Calculated properties

[PBEsol] (101) surface of α-cristobalite SiO₂ with 4.9 Q³ silanols/nm², band of the Si-O stretch of OH bonded to Si (mixed with the motion of the slab's own bonds; 2 modes per cell) at the reacting site before the step O-HfBr3* + NH3 → O-HfBr2(NH2)* + HBr (earlier: HfBr4 binds at O-H and loses Br as HBr), cell covering 1.6 square nanometres (remark: not checked against measurements): IR intensity per cell with the field normal to the surface = 7.9 km/mol
[RPBE ΔSCF on r2SCAN+rVV10 geometries] bare C54-phase TiSi₂(001), surface Ti atom (bonded to 8 Si, and to C and Co of the adsorbate; 0.1 Å below the adsorbate-free surface's top heavy atom) beside reacted Co(CO)3(NO) (split into C3CoO3 (on Si and Ti), N (on Si and Ti) and O (on Si and Ti)), surface coverage 0.64 nm⁻² (remark: its lab check passed, but had no case like this; the thin slab distorts; the surface is metastable, as it has a lower form; its calibration, in a metal, may not carry over; other products may be lower): Ti 2p3/2 binding energy (referenced to the Fermi level, calibrated to one measured line) = 453.88 eV
[r2SCAN on HSE06 geometries] monoclinic ZrO₂, Hᵢ–Cl_O pair, charge -1, spin 1/2, on the O site with 3 Zr at a mean 2.09 Å, about C1 symmetry, nucleus: Zr with 7 O at 2.05 to 2.34 Å and 1 Cl at 3.28 Å, 4.02 Å from the atom with the most spin (remark: hardly checked against measurements for such a metal; much of the isotropic part may be the PAW potential's error; the isotropic part is numerically unsure by about 3 MHz; the orbital term is left out, and may be large; the isotropic part lacks core polarization; in a test radical the isotropic part was over 25% off the all-electron value): a_iso(⁹¹Zr) = 4.76 MHz
[HSE06 on r2SCAN geometries] interstitial Rh in amorphous Nb₂O₅, charge q = +3, average of all cells (remark: not checked against measurements; a learned potential made the glass): barrier for 10 Å migration out of its deepest site = 2.78 eV
[r2SCAN+rVV10] otherwise pristine 2×1-reconstructed silicon (001) surface, loss peak (mostly the symmetric Si-H stretch of SiH2 bonded to two Ge) in the infrared difference spectrum (after less before, reacting groups only, field normal to the surface, 20 cm-1 line width) of the step SiH2* → SiH* + H* (bridging neighbouring atoms of two dimers in one row (Ge and Ge)), cell covering 2.4 square nanometres (remark: not checked against measurements; the product may have lower forms): integrated IR intensity of a single line as high as the loss peak, per cell = 27 km/mol
[r2SCAN+rVV10] wurtzite AlN with 25% Be and 25% Sn on the cation sublattice, zero external stress, single Al₂₄Be₁₂Sn₁₂N₄₈ SQS cell, concerted ferroelectric switching via layered hexagonal geometry (remark: this method missed its lab check; real films switch at far lower fields): intrinsic coercive field from the maximum slope of the switching path, forward = 26.7 MV/cm, backward intrinsic coercive field (maximum-slope estimate from the switching path) = 26.0 MV/cm
[r2SCAN] Ge₃N₄ [P6₃/m], β-Si₃N₄ prototype, stretched along [101̄0] with all other strains free to relax (remark: on a k-mesh that may miss the band edges; past the peak, where the crystal may have given way): theoretical E_gap (tensile strain = 23.1%) = 0.00 eV
[r2SCAN on HSE06 geometries] sapphire (Al₂O₃), Pt_Al, charge -1, spin 1, about C3 symmetry, nucleus: Al with 6 O at 1.84 to 2.01 Å, 2.81 Å from the atom with the most spin, mean of 3 alike (remark: the isotropic part lacks core polarization): isotropic ²⁷Al HFCC = -3.31 MHz, b(²⁷Al) = (A_∥ − A_iso)/2 = 0.64 MHz
[LC-ωPBE-D3(BJ)/SMD//B3LYP-D4 with no outer waters and a literature proton hydration energy] reaction [La(C₂H₃O₂)(H₂O)₈]²⁺ ⇌ [La(C₂H₃O₂)(OH)(H₂O)₇]⁺ + H⁺ in aqueous solution, ligand, in any protonation state: acetate (remark: the same calculation in ωB97M-V/SMD missed its lab check; the method's mean absolute error on like measurements is 4.1 log units): acid dissociation constant (pKa) at 25 °C = 14.3
[LDA + Landauer transport] Ru-substituted Σ5 (210)[001] STGB (Al site) of CsCl-type RuAl, solute coverage 2.51 atoms/nm² (remark: the same calculation in r2SCAN missed its lab check on pure metals' clean boundaries; the functionals differ on the solute's moment; may not be converged; its magnetic state is unsure): spin-up specific resistance = 3.65 fΩ m², spin-down resistance-area product = 3.65 fΩ m²
[harmonic transition-state theory on optB88-vdW//rev-vdW-DF2] splitting of RhCl(PF₃)₂* into RhCl(PF₃)* and PF₃* on the (111) face of rhodium with preadsorbed hydrogen at 12.7 × 10¹⁴ cm⁻², 1.57 nm² of surface per periodic cell (remark: the same calculation in rev-vdW-DF2 missed its lab check on clean surfaces' barriers; the barrier may be too high, as the path starts above the reactants' lowest state; may be too fast, as any rise to the separated fragments isn't counted): log10 of the rate constant of the forward reaction in s⁻¹ at 200 °C = 5.0, log10 of the rate constant of the forward reaction in s⁻¹ at 300 °C = 6.2, log10 of the rate constant of the forward reaction in s⁻¹ at 400 °C = 7.1, log10 of the reactive sticking coefficient at 300 °C, neglecting site blocking by the layer = 0.0
[HSE06] β-Si₃N₄, Ti_Si–Mg_Si pair, total magnetic moment 0 μB for q = 0 and 1 μB for q = -1, metastable configuration at q = -1 (remark: other motions may carry the capture; the carrier moves to other atoms on the way, and a lower barrier may exist; one vibration describes it poorly; from an extrapolated curve; such barriers missed their lab check, and real ones can be far lower): Marcus activation energy for electron capture by the defect in charge state 0 = 0.53 eV